DFT results

Formula  Symmetry  Method  Cell volume per atom [Å^3/atom]
LiZrNbAu  Pmm2  DFT (r2SCAN)  17.8
TaHf2Si3C6  P3m1  DFT (PBEsol)  12.6